{"compound": "Zn2SeS", "space_group": "P-4m2", "method": "DD-RSH-CAM with spin-orbit coupling", "theoretical DD-RSH-CAM E_g(min. direct) − E_g(fundamental) [eV]": 0.00}
{"compound": "NaYCd2Te4", "space_group": "P-3m1", "method": "r²SCAN+rVV10", "modulus of rigidity (G) [GPa]": 14, "modulus of elasticity in tension [GPa]": 36}